- palladium cobalt platinum germanide PdCo2PtGe2 in Amm2, #38, at 4.5 GPa: HSE12s computed band gap 0.00 eV